First-principles data

According to DFT (PBEsol), the band of the Ge-O stretch of OH bonded to Ge (one mode per cell) at the reacting site before the step Ge-O-H* + Hf(NMe2)4 → Ge-O-Hf(NMe2)3* + HNMe2 (earlier: GeCl4 binds at O-H and loses Cl as HCl, then H2O replaces the grafted group's Cl with OH, releasing HCl (three times)) on low-cristobalite SiO2(101) (single-silanol coverage: 4.9 nm⁻²) (1.6 nm² surface cell) (remark: such values missed their lab check in r2SCAN+rVV10) has a harm. freq. of 708 1/cm.